Computed values

Compound & Case & Method & Remark & BE(Al 2p3/2) relative to E$_{vac}$ of the surface prior to adsorption (single-line experimental calibration) [eV] \\
\hline
bare α-Al2O3(0001) & surface Al atom (bonded to 3 O, and to C and Al of the adsorbate; 0.4 Å above the adsorbate-free surface's top heavy atom) beside intact adsorbed AlEt3, coverage 0.73 per nm² & PBEsol ΔSCF on r2SCAN+rVV10 geometries & its lab check passed, but had no case like this; its calibration, in a metal, may not carry over; at best metastable, as a reacted form is lower & 77.98 \\
AlN(0001) with 3/4 ML of F (1 ML = one per top-layer Al atom) & surface Al atom (bonded to 3 N, and to Cl of the adsorbate; 1.7 Å below the adsorbate-free surface's top heavy atom) beside reacted HCl (split into Cl (on Al) and H (on F)), coverage 1.00 per nm² & HSE06 ΔSCF on r2SCAN+rVV10 geometries & its lab check passed, but had no case like this; the slab has an unscreened polarization field; the slab's own field lowers the top's lines by roughly 0.55 eV against the substrate's; its calibration, in a metal, may not carry over; other products may be lower & 80.24 \\